Calculated properties

formula & space group & case & functional & remark & result \\
\hline
TiW₂MoS₈ & #25 & - & DFT (PBE) & - & DOS within ~0.4 eV of EF 0.272 states/eV per atom \\
ThTiB₄ & #65 & - & BLYP & - & DOS within ~0.4 eV of EF 0.339 states/eV per atom \\
CrFeNi₂ & #47 & - & DFT (PBEsol) & - & DOS within ~0.4 eV of EF 1.103 states/eV per atom; largest atomic spin magnetic moment 2.266 Bohr magnetons \\
ZrTiTa₂Ir₄Si₄ & #6 & -2% (001) biaxial strain & r²SCAN+rVV10 & - & DOS within ~0.4 eV of EF 0.468 states/eV per atom \\
TaW2MoS8 & Pmm2 & +6.75% shear strain between [100] and [001] & r²SCAN+D3(BJ) & - & DOS within ~0.4 eV of EF 0.204 states/eV per atom; strain energy Es 22.75 meV/atom; shear stress 5.878 GPa \\
CuMnRh2F12 & P-1 & - & AM05 & not the ground state & DOS within ~0.4 eV of EF 0.609 states/eV per atom; degree of spin polarisation around EF 7.96 %; largest atomic spin magnetic moment 2.967 Bohr magnetons \\
cobalt metal (Co) & #225 & spin-paired calculation & DFT (PBEsol) & - & DOS within ~0.4 eV of EF 2.171 states/eV per atom \\
Co2RuO4 & Imma & +1% uniaxial strain along [010] & DFT (PBE) & - & DOS within ~0.4 eV of EF 0.551 states/eV per atom; degree of spin polarisation around EF -13.13 %; largest atomic spin magnetic moment 2.149 Bohr magnetons; strain energy Es 0.633 meV/atom; uniaxial stress (tension positive) 2.002 GPa \\
Sr₂CaTa₃O₉ & #65 & - & DFT-LDA & - & DOS within ~0.4 eV of EF 0.217 states/eV per atom \\
Ba₂Pd₇Hg₃O₁₄ & #12 & -1.2% axial strain in the [001] direction & r²SCAN+D3(BJ) & - & DOS within ~0.4 eV of EF 0.149 states/eV per atom \\
Hf₂Zr₃Ti₃N₈ & #10 & -4.5% (001) biaxial strain & r2SCAN meta-GGA & - & DOS within ~0.4 eV of EF 0.302 states/eV per atom \\
Ta₅Nb₅N₁₂ & #150 & same cell size and shape as Ta₅V₅N₁₂ & r²SCAN+rVV10 & - & DOS within ~0.4 eV of EF 0.254 states/eV per atom \\
Fe₂CoNi & #99 & - & RPBE & - & DOS within ~0.4 eV of EF 1.002 states/eV per atom; degree of spin polarisation around EF -68.85 %; largest atomic spin magnetic moment 2.767 Bohr magnetons \\
Y₃MnB₇ & #63 & - & DFT (PBEsol) & - & DOS within ~0.4 eV of EF 0.316 states/eV per atom; degree of spin polarisation around EF -13.74 %; largest atomic spin magnetic moment 0.271 Bohr magnetons \\
ZrTa₇C₈ & #139 & +2.4% (001) biaxial strain & r2SCAN meta-GGA & - & DOS within ~0.4 eV of EF 0.290 states/eV per atom \\
Mo₃Ti₄N₇ & #12 & same cell size and shape as Zr₃Ti₄N₇ & WC & - & DOS within ~0.4 eV of EF 0.448 states/eV per atom \\